Within r2SCAN+rVV10, a lone Ni adatom on the Ru(0001)-(1×1)-H surface with H at the fcc sites (remark: this method missed its lab check on barriers) is found to have a minimum activation energy for surface diffusion by hopping of 0.398 eV.
The reaction O-H* + Hf(MeCp)2Me2 → O-Hf(MeCp)2Me* + CH4 (Hf(MeCp)2Me2 = dimethylbis(methylcyclopentadienyl)hafnium) at a full inhibitor layer of bis(dimethylamino)dimethylsilane (bound by SiMe2(NMe2)2 + H* → SiC4H12N* + C2H7N; 1.7 per nm²) on non-crystalline HfO₂ with 6.7 surface OH groups per square nanometer (1.19 nm² supercell, gas pressure 10 Pa) was studied in transition-state theory on ωB97M-V//r2SCAN+rVV10 (remark: not checked against measurements; crowded by its periodic images; one patch of a glass that a learned potential made; with estimated vibrations), where its log₁₀ of the net reaction rate per surface site (s⁻¹) at 150 °C, side reactions ignored equals -13.8, its log₁₀ of the net reaction rate per surface site (s⁻¹) at 250 °C, side reactions ignored equals -11.8 and its log₁₀ of the net reaction rate per surface site (s⁻¹) at 350 °C, side reactions ignored equals -10.4.